According to rVV10, Bi$_{2}$H$_{2}$ClI$_{3}$ in No. 156 has a V/N of 26.9 A^3/atom. According to rSCAN, Cd3ZnTeS3 in Pmm2 (remark: doubtful: it includes the strain energy of another functional's geometry) has a formation energy of -0.73 eV/atom. At the HSE06 hybrid DFT level, SrNi2F6 in P-31m (remark: without LO-TO splitting) shows a highest-frequency Γ mode without LO–TO splitting of 457 cm^-1. At the PET-MAD-S 1.6+D3(BJ) (machine-learned potential) level, GaBP$_{2}$ in No. 160 (remark: without LO-TO splitting) shows a highest-frequency Γ mode without LO–TO splitting of 724 cm^-1. At the GGA-PBEsol level, KLa$_{2}$NbO$_{6}$ in No. 12 (biaxial ε$_{∥}$ = -1%, (001) plane) shows an E$_{strain}$ of 1.984 meV/atom and an average in-plane stress (σ$_{xx}$ + σ$_{yy}$)/2 (tensile > 0) of -2.090 GPa. At the HSE06 hybrid DFT level, SrCa3N2F2 in R-3m shows an electron band mass of 0.41 m_0. According to GGA-PBEsol, TiNi6In in P4/mmm (on the lattice of VNi6In) has a phonon-limited basal-plane resistivity at room temperature of 14.64 micro-ohm cm, a ρ$_{c}$ (phonon-limited, 300 K) of 20.13 micro-ohm cm, an electron-phonon interaction constant lambda of 0.104 and an electron mean free path at room temperature of 13.50 nm. At the optB88-vdW level, Lu$_{2}$NiZn in No. 225 shows a V/N of 18.8 A^3/atom. At the r2SCAN meta-GGA level, AgCuZnPbTe$_{4}$ in No. 82 shows a formation energy of -0.23 eV/atom. At the optB88-vdW level, HfZr2CN2 in Immm shows a V/N of 12.3 A^3/atom. According to r2SCAN meta-GGA, LaIrZn in P-6m2 (+0.8% uniaxial strain along [1-100]) has an a-axis lattice constant of 4.350 Å, a lattice constant c of 4.057 Å, a D$_{calc}$ of 9.984 g/cm^3, a ⟨d$_{NN}$⟩ of 2.731 Å, a shortest Ir nearest-neighbour distance of 2.498 Å and a first-shell Ir bond distance (max.) of 2.503 Å. According to SCAN+rVV10, Sc$_{2}$IrZn in No. 225 has a V/N of 17.0 A^3/atom. According to r²SCAN0+SOC, Ga$_{7}$P$_{3}$Bi$_{2}$Sb$_{2}$ in No. 160 has a calculated band gap E$_{g}$ of 0.40 eV. At the HSE06 hybrid DFT level, LiYS$_{2}$ in No. 166 shows a calculated band gap E$_{g}$ of 2.79 eV. According to HSE06 hybrid DFT, Hf$_{3}$ZnN in No. 221 has a DOS near E$_{F}$ (about ±0.2 eV) of 0.410 states/eV per atom. According to rVV10, Ge3Sc2Se2Te4 in R3m has a calculated band gap E$_{g}$ of 0.00 eV. According to r²SCAN+SOC, InBiO$_{2}$ in No. 194 (biaxial ε$_{∥}$ = -3.6%, (11$\bar{2}$0) plane) has a V/N of 16.2 A^3/atom. At the vdW-DF-C09 level, MoIr$_{2}$CuAl$_{4}$ in No. 99 shows a DOS near E$_{F}$ (about ±0.2 eV) of 0.559 states/eV per atom and a maximum atom-resolved spin moment of 0.000 Bohr magnetons. According to HSE12s, RuRh$_{2}$ in No. 71 has a calculated band gap E$_{g}$ of 0.00 eV. At the MACE-MPA-0+D3(BJ) (machine-learned potential) level, SiBr$_{2}$Cl in No. 12 (under 1 GPa pressure) shows a V/N of 31.4 A^3/atom. At the PBEsol+DMFT level, Ti$_{3}$S$_{5}$Se in No. 8 (lattice parameters set to Hf$_{3}$S$_{5}$Se values) shows a calculated band gap E$_{g}$ of 0.51 eV. According to PET-OMAD-S (machine-learned potential), Ga$_{3}$AsSb$_{2}$ in No. 156 has an isotropic shear modulus μ (Hill approximation) of 29.20 GPa, a polycrystalline Young's modulus (Hill) of 73.93 GPa, a C$_{11}$ of 95.91 GPa, a C$_{12}$ of 32.53 GPa, a C$_{13}$ of 27.41 GPa and a C$_{33}$ of 107.1 GPa. At the r2SCAN meta-GGA level, ordered CdS$_{0.8}$Te$_{0.2}$ in No. 119 (remark: without LO-TO splitting) shows a highest-frequency Γ mode without LO–TO splitting of 276 cm^-1. At the HSE06 hybrid DFT level, CdPt5As in P4/mmm (on the lattice of CdPt5P) shows a DOS near E$_{F}$ (about ±0.2 eV) of 0.340 states/eV per atom. At the PET-OMat-S+D3(BJ) (machine-learned potential) level, Zn$_{5}$S$_{2}$SeTe$_{2}$ in No. 119 (remark: without LO-TO splitting) shows a highest-frequency Γ mode without LO–TO splitting of 301 cm^-1. At the GGA-PBEsol level, BaSrCaAs2 in Cmc21 (remark: doubtful) shows a static relative permittivity of 18.4. At the r2SCAN meta-GGA level, BaSbO$_{3}$ in No. 2 shows a V/N of 15.3 A^3/atom. According to GGA-PBEsol, AgTi4 in I4/mmm has a DOS near E$_{F}$ (about ±0.2 eV) of 1.265 states/eV per atom, an isotropic shear modulus μ (Hill approximation) of 45.35 GPa, a polycrystalline Young's modulus (Hill) of 120.7 GPa, a C$_{11}$ of 190.1 GPa, a C$_{12}$ of 55.63 GPa and a C$_{13}$ of 104.6 GPa. According to OFR2, NiGaAs in F-43m has a DOS near E$_{F}$ (about ±0.2 eV) of 0.326 states/eV per atom and a mean carrier speed at the Fermi energy of 6.765 10⁵ m/s. According to r²SCAN+D3(BJ), ordered GeS$_{0.5}$Se$_{1.5}$ in No. 8 (biaxial ε$_{∥}$ = -2.4%, (001) plane) has an a-axis lattice constant of 10.75 Å, a cell parameter along the b axis of 5.916 Å, a lattice constant c of 6.197 Å, a D$_{calc}$ of 4.188 g/cm^3, a ⟨d$_{NN}$⟩ of 2.293 Å and a shortest Ge nearest-neighbour distance of 2.231 Å. According to GGA-PBEsol, ordered HfSi$_{0.5}$Ge$_{0.5}$ in No. 38 (lattice parameters set to Ti$_{2}$SiGe values) has an intrinsic resistivity at 300 K of 9.0 micro-ohm cm. At the HLE17 level, ordered AlAs$_{0.25}$P$_{0.75}$ in No. 38 shows a directionally averaged hole effective mass (harmonic mean) of 0.422 m_0.